Simulation summary

We ran optB88-vdW on rev-vdW-DF2 geometries on an ordered monolayer of the alcohol C12H26O (R-OH → RO* + ½ H2, R = dodecyl) on bare Cu(111) (4.55 molecules per nm², 1 per cell) (remark: not checked against measurements) and found that its reaction energy per molecule (from the uncoated surface and the gas, negative if favourable) is -1.63 eV. When an ordered monolayer of the amine C6H7N (R-NH2 → RNH2*, R = phenyl) on pristine (110) facet of Mo (3.58 × 10¹⁴ molecules/cm², 1 per cell) is calculated with rev-vdW-DF2 (remark: not checked against measurements), the reaction energy per molecule (from the uncoated surface and the gas, negative if favourable) is -1.52 eV, the reaction energy per area (from the uncoated surface and the gas, negative if favourable) is -5.4 eV/nm² and the work function of the uncoated surface is 4.85 eV. We ran optB88-vdW on rev-vdW-DF2 geometries on an ordered monolayer of the thiol C7H8S (R-SH → RS* + H*, R = benzyl, H* on a surface anion) on bare monoclinic HfO2(-111) (4.58 molecules per nm², 2 per cell) (remark: not checked against measurements; protons moved, so the layer isn't quite the equation's product) and found that its reaction energy per molecule (from the uncoated surface and the gas, negative if favourable) is -1.75 eV. We ran r²SCAN+rVV10 on rev-vdW-DF2 geometries on an ordered monolayer of the alcohol C8H18O (R-OH → RO* + ½ H2, R = octyl) on bare Co(0001) (5.44 molecules per nm², 2 per cell) (remark: not checked against measurements) and found that its reaction energy per molecule (from the uncoated surface and the gas, negative if favourable) is -1.31 eV and its work function of the uncoated surface is 5.13 eV. We ran BEEF-vdW on rev-vdW-DF2 geometries on an ordered monolayer of the thiol C4H10S (R-SH → RS* + ½ H2, R = butyl) on clean TiN(100) surface (3.2 × 10¹⁴ molecules/cm², 2 per cell) (remark: not checked against measurements) and found that its reaction energy per molecule (from the uncoated surface and the gas, negative if favourable) is -1.16 eV and its work function of the uncoated surface is 3.14 eV. When an ordered monolayer of the phosphonic acid C12H27O3P (R-PO(OH)2 → RPO3H* + H*, R = dodecyl, H* on a surface anion) on bare (101)-oriented anatase TiO2 substrate (5.17 × 10¹⁴ molecules/cm², 2 per cell) is calculated with rev-vdW-DF2 (remark: not checked against measurements; protons moved, so the layer isn't quite the equation's product), the reaction energy per molecule (from the uncoated surface and the gas, negative if favourable) is -2.81 eV and the reaction energy per area (from the uncoated surface and the gas, negative if favourable) is -14.5 eV/nm². We ran r²SCAN+rVV10 on rev-vdW-DF2 geometries on an ordered monolayer of the thiol C10H5F17S (R-SH → RS* + ½ H2, R = 1H,1H,2H,2H-perfluorodecyl) on pristine (111) facet of Ag (2.32 × 10¹⁴ molecules/cm², 1 per cell) (remark: not checked against measurements; without the metal adatoms that real thiolates bind) and found that its reaction energy per molecule (from the uncoated surface and the gas, negative if favourable) is -1.72 eV. When an ordered monolayer of the carboxylic acid C13H10O2 (R-COOH → RCOO* + ½ H2, R = biphenyl-4-yl) on bare Ru(0001) (4.54 molecules per nm², 2 per cell) is calculated with BEEF-vdW on rev-vdW-DF2 geometries (remark: not checked against measurements), the reaction energy per molecule (from the uncoated surface and the gas, negative if favourable) is -1.48 eV and the work function of the uncoated surface is 5.23 eV. We ran BEEF-vdW on rev-vdW-DF2 geometries on an ordered monolayer of the carboxylic acid C5H10O2 (R-COOH → RCOO* + H*, R = butyl, H* on a surface anion) on bare monoclinic WO3(001) (3.69 molecules per nm², 2 per cell) (remark: not checked against measurements; protons moved, so the layer isn't quite the equation's product) and found that its reaction energy per molecule (from the uncoated surface and the gas, negative if favourable) is -1.06 eV. When an ordered monolayer of the alkene C12H7F17 (Si-H* + R-CH=CH2 → Si-CH2CH2R*, R = 1H,1H,2H,2H-perfluorodecyl) on Si(100)-(2×1), with one H on each dimer atom (3.38 molecules per nm², 2 per cell) is calculated with rev-vdW-DF2 (remark: not checked against measurements), the reaction energy per molecule (from the uncoated surface and the gas, negative if favourable) is -2.13 eV and the reaction energy per area (from the uncoated surface and the gas, negative if favourable) is -7.2 eV/nm². We ran optB88-vdW on rev-vdW-DF2 geometries on an ordered monolayer of the sulfonic acid C12H26O3S (R-SO3H → RSO3* + ½ H2, R = dodecyl) on pristine (110) facet of W (3.54 × 10¹⁴ molecules/cm², 1 per cell) (remark: not checked against measurements) and found that its reaction energy per molecule (from the uncoated surface and the gas, negative if favourable) is -3.76 eV. When an ordered monolayer of the thiol C18H38S (R-SH → RS* + ½ H2, R = octadecyl) on pristine (111) facet of Pt (4.28 × 10¹⁴ molecules/cm², 2 per cell) is calculated with rev-vdW-DF2 (remark: not checked against measurements), the reaction energy per molecule (from the uncoated surface and the gas, negative if favourable) is -3.01 eV, the reaction energy per area (from the uncoated surface and the gas, negative if favourable) is -12.9 eV/nm² and the work function of the uncoated surface is 5.99 eV.